DFT results

According to GGA-PBEsol, YMg₂ (space group I4₁/amd, No. 141) has a computed band gap of 0.00 eV.

According to GGA-PBEsol, MoBiO4 (space group Pnc2) has a density of states within about 0.4 eV of the Fermi level of 0.348 states/eV per atom and a spin polarisation near the Fermi level of 38.53 %.